{"formula": "am-Ga₂O₃", "case": "Ga atom (neighbours O at 1.83, 1.86 and 1.91 Å; nearest metal Ga at 3.06 Å; 1.82 Å from the defect) with the most spin in its sphere at an O vacancy (charge +1; the missing O was bonded to 3 Ga; nearest metals Ga at 1.8 Å, Ga at 2.1 Å, Ga at 3.0 Å, Ga at 3.2 Å and Ga at 3.3 Å)", "xc": "LAK on r2SCAN geometries", "remark": "not checked against measurements; a learned potential made the glass; the isotropic part lacks core polarization; this form is never the stable one in HSE06", "⁶⁹Ga Fermi-contact hyperfine constant [MHz]": 3475, "⁶⁹Ga hyperfine tensor eigenvalue closest to zero [MHz]": 3387, "⁶⁹Ga HFC tensor principal value of intermediate magnitude [MHz]": 3390, "principal ⁶⁹Ga hyperfine coupling constant of largest magnitude [MHz]": 3648}
{"formula": "amorphous Ga-Zn-O with Ga:Zn = 5:1", "case": "Ga atom (neighbours O at 1.88, 1.88, 2.03 and 2.06 Å; nearest metal Ga at 2.85 Å; 2.18 Å from the defect) with the most spin in its sphere at an O vacancy holding two H (charge +1; as one H on metal and a hydroxyl; the missing O was bonded to 3 Ga; nearest metals Ga at 1.8 Å, Ga at 1.9 Å, Ga at 2.3 Å, Zn at 2.8 Å and Ga at 3.0 Å)", "xc": "r2SCAN", "remark": "not checked against measurements; a learned potential made the glass; this method's Ga and In couplings were 30 to 70% too small in two measured radicals; the isotropic part lacks core polarization; this form is never the stable one in HSE06", "⁶⁹Ga Fermi-contact hyperfine constant [MHz]": 2879, "⁶⁹Ga hyperfine tensor eigenvalue closest to zero [MHz]": 2811, "⁶⁹Ga HFC tensor principal value of intermediate magnitude [MHz]": 2814, "principal ⁶⁹Ga hyperfine coupling constant of largest magnitude [MHz]": 3012}
{"formula": "amorphous Ga-Zn-O with Ga:Zn = 1:5", "case": "Ga atom (neighbours O at 1.81, 1.85 and 1.91 Å; nearest metal Zn at 2.76 Å; 1.59 Å from the defect) with the most spin in its sphere at an O vacancy (charge +1; the missing O was bonded to 2 Ga and 1 Zn; nearest metals Ga at 1.6 Å, Zn at 1.8 Å, Ga at 2.1 Å, Zn at 3.4 Å and Zn at 3.4 Å)", "xc": "LAK on r2SCAN geometries", "remark": "not checked against measurements; a learned potential made the glass; the isotropic part lacks core polarization; this form is never the stable one in HSE06", "⁶⁹Ga Fermi-contact hyperfine constant [MHz]": 1719, "⁶⁹Ga hyperfine tensor eigenvalue closest to zero [MHz]": 1643, "⁶⁹Ga HFC tensor principal value of intermediate magnitude [MHz]": 1645, "principal ⁶⁹Ga hyperfine coupling constant of largest magnitude [MHz]": 1870}
{"formula": "amorphous In-Ga-O with In:Ga = 1:5", "case": "Ga atom (neighbours O at 1.88, 1.88, 1.96 and 2.00 Å; nearest metal In at 3.00 Å; 2.04 Å from the defect) at an O vacancy (charge +1; the missing O was bonded to 1 In and 2 Ga; nearest metals In at 2.0 Å, Ga at 2.0 Å, Ga at 3.1 Å, Ga at 3.1 Å and Ga at 3.5 Å)", "xc": "HSE06 on r2SCAN geometries", "remark": "not checked against measurements; a learned potential made the glass; this method's Ga and In couplings were 30 to 70% too small in two measured radicals; the isotropic part lacks core polarization; this form is never the stable one in HSE06", "⁶⁹Ga Fermi-contact hyperfine constant [MHz]": 989, "⁶⁹Ga hyperfine tensor eigenvalue closest to zero [MHz]": 949, "⁶⁹Ga HFC tensor principal value of intermediate magnitude [MHz]": 951, "principal ⁶⁹Ga hyperfine coupling constant of largest magnitude [MHz]": 1067}
{"formula": "amorphous InGaZnO4 of low density (4.75 g/cm³)", "case": "Ga atom (neighbours O at 1.83, 1.85 and 1.89 Å; nearest metal Ga at 2.90 Å; 1.66 Å from the defect) with the most spin in its sphere at an O vacancy (charge +1; the missing O was bonded to 2 Ga and 1 Zn; nearest metals Ga at 1.7 Å, Ga at 1.9 Å, Zn at 2.3 Å, Ga at 3.6 Å and In at 3.8 Å)", "xc": "r2SCAN", "remark": "not checked against measurements; a learned potential made the glass; this method's Ga and In couplings were 30 to 70% too small in two measured radicals; the isotropic part lacks core polarization; this form is never the stable one in HSE06", "⁶⁹Ga Fermi-contact hyperfine constant [MHz]": 1028, "⁶⁹Ga hyperfine tensor eigenvalue closest to zero [MHz]": 979, "⁶⁹Ga HFC tensor principal value of intermediate magnitude [MHz]": 981, "principal ⁶⁹Ga hyperfine coupling constant of largest magnitude [MHz]": 1124}
{"formula": "amorphous InGaZnO_x (In/Ga/Zn molar ratio 1/3/2)", "case": "Ga atom (neighbours O at 1.77, 1.79 and 1.82 Å; nearest metal Ga at 3.04 Å; 2.17 Å from the defect) at an O vacancy (charge +1; the missing O was bonded to 2 Ga and 1 Zn; nearest metals Ga at 1.9 Å, Zn at 2.0 Å, Ga at 2.2 Å, Ga at 3.7 Å and Zn at 3.9 Å)", "xc": "HSE06 on r2SCAN geometries", "remark": "not checked against measurements; a learned potential made the glass; this method's Ga and In couplings were 30 to 70% too small in two measured radicals; the isotropic part lacks core polarization; this form is never the stable one in HSE06", "⁶⁹Ga Fermi-contact hyperfine constant [MHz]": 93.0, "⁶⁹Ga hyperfine tensor eigenvalue closest to zero [MHz]": 78.0, "⁶⁹Ga HFC tensor principal value of intermediate magnitude [MHz]": 81.0, "principal ⁶⁹Ga hyperfine coupling constant of largest magnitude [MHz]": 119}
{"formula": "amorphous InGaZnO_x (In/Ga/Zn molar ratio 1/2/1)", "case": "Ga atom (neighbours O at 1.85, 1.85 and 1.86 Å; nearest metal Zn at 3.05 Å; 1.82 Å from the defect) with the most spin in its sphere at an O vacancy (charge +1; the missing O was bonded to 1 In, 2 Ga and 1 Zn; nearest metals Ga at 1.8 Å, Zn at 2.3 Å, Ga at 2.4 Å, In at 2.5 Å and Ga at 3.6 Å)", "xc": "HSE06 on r2SCAN geometries", "remark": "not checked against measurements; a learned potential made the glass; this method's Ga and In couplings were 30 to 70% too small in two measured radicals; the isotropic part lacks core polarization; this form is never the stable one in HSE06", "⁶⁹Ga Fermi-contact hyperfine constant [MHz]": 2071, "⁶⁹Ga hyperfine tensor eigenvalue closest to zero [MHz]": 1998, "⁶⁹Ga HFC tensor principal value of intermediate magnitude [MHz]": 1999, "principal ⁶⁹Ga hyperfine coupling constant of largest magnitude [MHz]": 2216}
{"formula": "amorphous Ga-Zn-O with Ga:Zn = 2:1", "case": "Ga atom (neighbours O at 1.85, 1.93, 1.93, 1.98 and 2.10 Å; nearest metal Ga at 2.83 Å; 5.07 Å from the defect) at an O vacancy holding one H (charge 0; as H on metal; the missing O was bonded to 2 Ga and 1 Zn; nearest metals Ga at 1.8 Å, Ga at 2.1 Å, Zn at 2.4 Å, Ga at 3.6 Å and Ga at 3.6 Å)", "xc": "LAK on r2SCAN geometries", "remark": "not checked against measurements; a learned potential made the glass; it may ionize in a larger cell; the isotropic part lacks core polarization; this form is never the stable one in HSE06", "⁶⁹Ga Fermi-contact hyperfine constant [MHz]": 120, "⁶⁹Ga hyperfine tensor eigenvalue closest to zero [MHz]": 118, "⁶⁹Ga HFC tensor principal value of intermediate magnitude [MHz]": 118, "principal ⁶⁹Ga hyperfine coupling constant of largest magnitude [MHz]": 124}
{"formula": "amorphous Ga-Zn-O with Ga:Zn = 1:1", "case": "Ga atom (neighbours O at 1.83, 1.85, 1.86 and 1.92 Å; nearest metal Zn at 2.93 Å; 6.03 Å from the defect) at an O vacancy holding one H (charge 0; as H on metal; the missing O was bonded to 3 Ga; nearest metals Ga at 1.8 Å, Ga at 1.9 Å, Ga at 2.3 Å, Zn at 3.1 Å and Zn at 3.2 Å)", "xc": "r2SCAN", "remark": "not checked against measurements; a learned potential made the glass; this method's Ga and In couplings were 30 to 70% too small in two measured radicals; the isotropic part lacks core polarization; this form is never the stable one in HSE06", "⁶⁹Ga Fermi-contact hyperfine constant [MHz]": -17.5, "⁶⁹Ga hyperfine tensor eigenvalue closest to zero [MHz]": -16.9, "⁶⁹Ga HFC tensor principal value of intermediate magnitude [MHz]": -17.5, "principal ⁶⁹Ga hyperfine coupling constant of largest magnitude [MHz]": -18.1}
{"formula": "amorphous Ga-Zn-O with Ga:Zn = 1:2", "case": "Ga atom (neighbours O at 1.86, 1.87, 1.96 and 2.23 Å; nearest metal Zn at 2.87 Å; 1.9 Å from the defect) with the most spin in its sphere at an O vacancy (charge +1; the missing O was bonded to 2 Ga and 1 Zn; nearest metals Zn at 1.8 Å, Ga at 1.9 Å, Ga at 2.3 Å, Zn at 2.8 Å and Ga at 3.4 Å)", "xc": "HSE06 on r2SCAN geometries", "remark": "not checked against measurements; a learned potential made the glass; it may ionize in a larger cell; this method's Ga and In couplings were 30 to 70% too small in two measured radicals; the isotropic part lacks core polarization; this form is never the stable one in HSE06", "⁶⁹Ga Fermi-contact hyperfine constant [MHz]": 1514, "⁶⁹Ga hyperfine tensor eigenvalue closest to zero [MHz]": 1460, "⁶⁹Ga HFC tensor principal value of intermediate magnitude [MHz]": 1464, "principal ⁶⁹Ga hyperfine coupling constant of largest magnitude [MHz]": 1617}
{"formula": "amorphous InGaZnO_x (In/Ga/Zn molar ratio 1/1/2)", "case": "Ga atom (neighbours O at 1.82, 1.83 and 1.84 Å; nearest metal Zn at 2.82 Å; 1.81 Å from the defect) with the most spin in its sphere at an O vacancy holding one H (charge 0; as H on metal; the missing O was bonded to 1 Ga and 3 Zn; nearest metals Zn at 1.8 Å, Ga at 1.8 Å, Zn at 2.9 Å, Zn at 3.4 Å and Zn at 3.4 Å)", "xc": "r2SCAN", "remark": "not checked against measurements; a learned potential made the glass; this method's Ga and In couplings were 30 to 70% too small in two measured radicals; the isotropic part lacks core polarization; this form is never the stable one in HSE06", "⁶⁹Ga Fermi-contact hyperfine constant [MHz]": 914, "⁶⁹Ga hyperfine tensor eigenvalue closest to zero [MHz]": 855, "⁶⁹Ga HFC tensor principal value of intermediate magnitude [MHz]": 859, "principal ⁶⁹Ga hyperfine coupling constant of largest magnitude [MHz]": 1028}
{"formula": "amorphous InGaZnO_x (In/Ga/Zn molar ratio 1/3/6)", "case": "Ga atom (neighbours O at 1.79, 1.86 and 1.86 Å; nearest metal Zn at 2.55 Å; 1.63 Å from the defect) with the most spin in its sphere at an O vacancy (charge +1; the missing O was bonded to 1 Ga and 2 Zn; nearest metals Ga at 1.6 Å, Zn at 1.7 Å, Zn at 2.6 Å, Ga at 3.0 Å and Zn at 3.7 Å)", "xc": "LAK on r2SCAN geometries", "remark": "not checked against measurements; a learned potential made the glass; the isotropic part lacks core polarization; this form is never the stable one in HSE06", "⁶⁹Ga Fermi-contact hyperfine constant [MHz]": 946, "⁶⁹Ga hyperfine tensor eigenvalue closest to zero [MHz]": 873, "⁶⁹Ga HFC tensor principal value of intermediate magnitude [MHz]": 876, "principal ⁶⁹Ga hyperfine coupling constant of largest magnitude [MHz]": 1090}
{"formula": "amorphous InGaZnO_x (In/Ga/Zn molar ratio 1/4/1)", "case": "Ga atom (neighbours O at 1.86, 1.89, 2.01 and 2.27 Å; nearest metal Zn at 3.00 Å; 1.81 Å from the defect) with the most spin in its sphere at an O vacancy holding one H (charge 0; as H on metal; the missing O was bonded to 2 Ga and 1 Zn; nearest metals Ga at 1.8 Å, Ga at 2.0 Å, Zn at 2.1 Å, Ga at 2.9 Å and Ga at 3.6 Å)", "xc": "LAK on r2SCAN geometries", "remark": "not checked against measurements; a learned potential made the glass; it may ionize in a larger cell; the isotropic part lacks core polarization; this form is never the stable one in HSE06", "⁶⁹Ga Fermi-contact hyperfine constant [MHz]": 4015, "⁶⁹Ga hyperfine tensor eigenvalue closest to zero [MHz]": 3944, "⁶⁹Ga HFC tensor principal value of intermediate magnitude [MHz]": 3948, "principal ⁶⁹Ga hyperfine coupling constant of largest magnitude [MHz]": 4153}
{"formula": "amorphous InGaZnO_x (In/Ga/Zn molar ratio 2/1/3)", "case": "metal with the most spin at an O vacancy (charge +1)", "xc": "LAK on r2SCAN geometries", "remark": "not checked against measurements; a learned potential made the glass; the isotropic part lacks core polarization; such forms are almost never the stable ones; some sites may ionize in a larger cell", "isotropic ⁶⁹Ga hyperfine coupling (mean over 6 sites where that is Ga) [MHz]": 1347, "isotropic ⁶⁹Ga hyperfine coupling (lowest of 6 sites where that is Ga) [MHz]": 850, "isotropic ⁶⁹Ga hyperfine coupling (highest of 6 sites where that is Ga) [MHz]": 2086, "scatter (1σ) of the isotropic ⁶⁹Ga hyperfine coupling (over 6 sites where that is Ga) [MHz]": 477}
{"formula": "amorphous In-Ga-O with In:Ga = 1:2", "case": "Ga atom (neighbours O at 1.84, 1.93, 1.93 and 1.95 Å; nearest metal Ga at 3.03 Å; 1.9 Å from the defect) at an O vacancy (charge +1; the missing O was bonded to 1 In and 2 Ga; nearest metals In at 1.9 Å, Ga at 1.9 Å, Ga at 2.3 Å, Ga at 3.1 Å and Ga at 3.7 Å)", "xc": "r2SCAN", "remark": "not checked against measurements; a learned potential made the glass; this method's Ga and In couplings were 30 to 70% too small in two measured radicals; the isotropic part lacks core polarization; this form is never the stable one in HSE06", "⁶⁹Ga Fermi-contact hyperfine constant [MHz]": 881, "⁶⁹Ga hyperfine tensor eigenvalue closest to zero [MHz]": 845, "⁶⁹Ga HFC tensor principal value of intermediate magnitude [MHz]": 848, "principal ⁶⁹Ga hyperfine coupling constant of largest magnitude [MHz]": 949}
{"formula": "amorphous In-Ga-O with In:Ga = 3:1", "case": "Ga atom (neighbours O at 1.81, 1.88 and 1.89 Å; nearest metal Ga at 3.29 Å; 1.84 Å from the defect) with the most spin in its sphere at an O vacancy (charge +1; the missing O was bonded to 2 In and 2 Ga; nearest metals Ga at 1.8 Å, Ga at 2.2 Å, In at 2.5 Å, In at 2.6 Å and In at 3.6 Å)", "xc": "LAK on r2SCAN geometries", "remark": "not checked against measurements; a learned potential made the glass; it may ionize in a larger cell; the isotropic part lacks core polarization; this form is never the stable one in HSE06", "⁶⁹Ga Fermi-contact hyperfine constant [MHz]": 2392, "⁶⁹Ga hyperfine tensor eigenvalue closest to zero [MHz]": 2317, "⁶⁹Ga HFC tensor principal value of intermediate magnitude [MHz]": 2319, "principal ⁶⁹Ga hyperfine coupling constant of largest magnitude [MHz]": 2540}